DFT results

compound, space group, system, functional, conduction band minimum below the vacuum level [eV]
CsK2At3, P-3m1, "(10-10) surface, 4.5 Å film", PBEsol, 2.40